| Compound | Case | Method | Remark | Result |
|---|---|---|---|---|
| SiIN(C(CH<sub>3</sub>)(NCH<sub>3</sub>))(CH<sub>3</sub>)(ads) → Me-amd(ads) + SiI(ads) on NiSi(010) with Ni/Si termination (axes b < a < c) | Me-amd: N,N'-dimethylacetamidinate | r2SCAN+rVV10//rev-vdW-DF2 | the same calculation in rev-vdW-DF2 missed its lab check; the barrier may be too low, as DFT didn't follow the whole path | activation barrier from the adsorbed reactant 0.22 eV |
| the reaction BH3* → BH2* + H* on Mo(321) precovered with 16.2 B per nm² | 1.11 nm² cell | optB88-vdW//rev-vdW-DF2 | the same calculation in rev-vdW-DF2 missed its lab check on clean surfaces' barriers; the barrier may be too high, as the path starts above the reactants' lowest state; the surface itself rearranges; the layer rearranges into a higher form than its reference, and a lower one may exist; the search may have missed a lower arrangement of the layer | activation barrier from the adsorbed reactant 0.68 eV; reverse activation barrier from the separately adsorbed products 0.62 eV; energy of the transition state relative to the gas-phase reactant -1.91 eV; energy of the transition state less that on the clean surface, both relative to the gas 0.68 eV |